compound; space group; case; method; work function [eV]
Zr2CoGe2 (zirconium cobalt germanide); C2/m; (010) facet, slab thickness = 3.9 Å; r2SCAN+rVV10; 4.39